rhombohedral Ba₃SmInS₆ [#167]
functional: r²SCAN+rVV10
magnitude of the In quadrupole coupling constant: 30.2 MHz
highest In NQR frequency: 5.04 MHz
EFG tensor eigenvalue V_zz for S: 4.77 ×10²¹ V/m²
asymmetry parameter of the electric field gradient at S: 0.21
magnitude of the S quadrupole coupling constant: 8.01 MHz
highest S NQR frequency: 4.03 MHz

tetragonal Cr₂Al [#139]
functional: r2SCAN
magnitude of the Al quadrupole coupling constant: 1.54 MHz
highest Al NQR frequency: 0.463 MHz

RuZn2Ga [P21/m]
functional: r2SCAN
magnitude of the Ga quadrupole coupling constant: 25.0 MHz
highest Ga NQR frequency: 13.0 MHz

tetragonal La₃Ni₂B₂N₃ [#139]
functional: r2SCAN
magnitude of the B quadrupole coupling constant: 1.47 MHz
highest B NQR frequency: 0.734 MHz